Calculated properties

Sc3Co2RuSn3 (P-62m) by DFT (r2SCAN) → nearest neighbours (Co–Sn) 2.67 Å, nearest neighbours (Ru–Sn) 2.72 Å, nearest neighbours (Sc–Co) 2.86 Å
Sr5Mg4Ga4 (I4/m) by DFT (r2SCAN) → nearest neighbours (Mg–Ga) 2.84 Å, nearest neighbours (Sr–Ga) 3.33 Å